Computed values

Calculations on Zn2Mg2S3Se (11-20) in P3m1 (9.9 Å thick film) with LDA yield an electron affinity of 3.73 eV.
With LDA, we obtain for Bi substituting for Sb (next to 6 Te) in GeSb2STe3 in R3m (1 in 8) (remark: doubtful: it includes the strain energy of another functional's geometry) a substitution energy of -0.17 eV.
With r2SCAN+SOC, we obtain for Pb substituting for Al (site 1 of 4) in Al8TiTa in P2/m (1-in-32 replacement) (remark: doubtful: it includes the strain energy of another functional's geometry) a substitution energy of 1.57 eV.
With PET-OMAD-S (machine-learned potential), we obtain for SrSi2 in P-3m1 (remark: without LO-TO splitting) a top optical phonon of 426 cm-1.